Compound	Symmetry	Method	Remark	Highest phonon wavenumber at q = 0 (without LO–TO splitting) [1/cm]	lab value
gurimite (V2Ba3O8)	-	RPBE	without LO-TO splitting	827	-
α-MoO3	Pnma	PBE+U	it relaxed far from the starting structure; without LO-TO splitting	1025	highest zone-centre phonon 996 cm⁻¹ (298 K, b_u Mo-O stretch, infrared)